RPBE//rev-vdW-DF2 gives the reaction cyclo[C(CH3)(O)CHCHCHCHCH]* → CH3C(O)CHCHCHCHCH* on Mo(110) a forward activation barrier from the adsorbed reactant of 0.54 eV.